Computed values

According to DFT-HSE06, Al on Zr's site next to Ti on Hf's site in HfZrO4 (Pc) (an ordered alloy, in its lowest form at each charge) (remark: the supercell may bias an open shell's anisotropy; a doubtful electronic state; its two charges lie on unlike sites or axes; not checked against measurements) has a defect level E(-1/-2) − E_v, hydrostatic strain with ΔV/V₀ = +1.5% of 3.906 eV, a (-1/-2) charge transition level above the VBM at -2% biaxial strain in the (001) plane of 4.076 eV, a (-1/-2) charge transition level above the VBM at +2% biaxial strain in the (001) plane of 3.884 eV, a (-1/-2) charge transition level above the VBM at -1% strain under uniaxial stress along [100] of 3.960 eV and a (-1/-2) charge transition level above the VBM at +1% strain under uniaxial stress along [100] of 3.999 eV.